DFT-r2SCAN run on VSrO3F in Pnma finished: E_f = -3.15 eV per atom